Computed values

compound; system; theory; remark; result
reaction NH* + O* → OH* + N* on Ru(0001); -; harmonic transition-state theory on rev-vdW-DF2; this method missed its lab check on barriers; "log10 of the forward rate constant in s⁻¹ (200 °C, per site at unit coverages) -3.6; log10 of the forward rate constant in s⁻¹ (300 °C, per site at unit coverages) -0.6; log10 of the forward rate constant in s⁻¹ (400 °C, per site at unit coverages) 1.5; log10 of the backward rate constant in s⁻¹ (300 °C, per site at unit coverages) 3.5"
reaction MoCp(CO)2(NO)* → Mo(CO)2(NO)* + (Cp)* on Mo(110) precovered with 1.1 (Cp) per nm²; cell cross-section 1.75 nm^2; harmonic transition-state theory on RPBE//rev-vdW-DF2; "it may split as it lands; DFT didn't follow the whole path; may be too fast, as any rise to the separated fragments isn't counted"; "log10 of the forward rate constant in s⁻¹ (200 °C) -15.8; log10 of the forward rate constant in s⁻¹ (300 °C) -10.7; log10 of the forward rate constant in s⁻¹ (400 °C) -7.0"
the reaction CH3N* → CH3* + N* on Rh(111); -; harmonic transition-state theory on rev-vdW-DF2; this method missed its lab check on barriers; "log10 of the forward rate constant in s⁻¹ (200 °C) -3.1; log10 of the forward rate constant in s⁻¹ (300 °C) -0.2; log10 of the forward rate constant in s⁻¹ (400 °C) 1.8; log10 of the backward rate constant in s⁻¹ (300 °C, per site at unit coverages) 1.6"
RhF2(a) → RhF(a) + F(a) on RhAl(110)-Al/Rh; -; harmonic transition-state theory on rev-vdW-DF2; "this method missed its lab check on barriers; further bonds break past the saddle"; "log10 of the forward rate constant in s⁻¹ (200 °C) 8.6; log10 of the forward rate constant in s⁻¹ (300 °C) 9.5; log10 of the forward rate constant in s⁻¹ (400 °C) 10.1; log10 of the backward rate constant in s⁻¹ (300 °C, per site at unit coverages) 9.2"